Computed values

At the r2SCAN+rVV10 level, glassy SiC10.111 (ρ = 3.102 g/cm³) (remark: a learned potential made the glass) shows a Young's modulus of 547 GPa, an average coordination number Z of 3.71, an average bond length of 1.605 Å, a formation energy of 0.610 eV atom⁻¹ and a P of 6.0 GPa.
According to HSE06, amorphous Al40.5Y36Si16.5Ti7 oxide (remark: a learned potential made the glass) has a calculated band gap E_g including band-tail states of 5.00 eV.